Computed values

HSE06 hybrid DFT gives an O vacancy with added F near the interface of SiO2 on Si(001) (model 3) (0.4 Å into the amorphous SiO2 from interface 1) (remark: one site in one model; shallow levels aren't counted; the passivant doesn't stay bonded at the defect; its rebonding leaves an atom further out short of a bond; its depth differs with its charge) an energetically favored charge state with EF at the VBM of silicon of 1 e and a charge state of lowest formation energy at the Si conduction band minimum of -1 e. HSE06 hybrid DFT gives a regular Si-Si bond near the Si4O5N2/Si(001) interface with an N atom added (0.1 Å into the amorphous Si4O5N2 from interface 2) (remark: one site in one model; shallow levels aren't counted; the defect moves or rebonds away from this site) an energetically favored charge state with EF at the VBM of silicon of 1 e and a charge state of lowest formation energy at the Si conduction band minimum of -1 e. HSE06 hybrid DFT gives an H-decorated V_Si near the Si3N4/Si(001) interface (3.8 Å into the Si from interface 1) (remark: one site in one model; shallow levels aren't counted; the passivant doesn't stay bonded at the defect; includes a wider rearrangement of the stack; a broken-symmetry spin state) an energetically favored charge state with EF at the VBM of silicon of 1 e and a charge state of lowest formation energy at the Si conduction band minimum of -2 e. r2SCAN meta-GGA predicts that a near-interface P–H complex (P on the Si site) in HfO2/Si(001) (8.5 Å into the Si from interface 1, the upper (001) face of Si against HfO2) (remark: one site in one model; shallow levels aren't counted; the passivant doesn't stay bonded at the defect) has an energetically favored charge state with EF at the VBM of silicon of 2 e and a charge state of lowest formation energy at the Si conduction band minimum of 0.00 e. HISS predicts that interstitial H near the interfaces of the Hf0.5Zr0.5O2/SiO2 stack on Si(001) (0.6 Å into the amorphous SiO2 from interface 2, the first interface of SiO2 with Hf0.5Zr0.5O2, bonded to 1 O at charge +1, bonded to 1 Hf at charge -1) (remark: one site in one model; shallow levels aren't counted; its depth differs with its charge) has an energetically favored charge state with EF at the VBM of silicon of 1 e and a charge state of lowest formation energy at the Si conduction band minimum of -1 e. HISS gives interstitial H near the interface of Al2O3 on Si(001) (3.7 Å into the Si from interface 1, the upper (001) face of Si against Al2O3, bonded to 2 Si at charge +1, bonded to 1 Si at charge -1) (remark: one site in one model; shallow levels aren't counted; its depth differs with its charge) an energetically favored charge state with EF at the VBM of silicon of 1 e and a charge state of lowest formation energy at the Si conduction band minimum of -1 e. r2SCAN meta-GGA gives V_O near the interfaces of a HfO2/SiO2 bilayer on Si(001) (2.8 Å into the amorphous HfO2 from interface 3, the second interface of SiO2 with HfO2, at a site bonded to 4 Hf) (remark: one site in one model; shallow levels aren't counted; the defect moves or rebonds away from this site; a lower structure may be missing) an energetically favored charge state with EF at the VBM of silicon of 2 e and a charge state of lowest formation energy at the Si conduction band minimum of 0.00 e.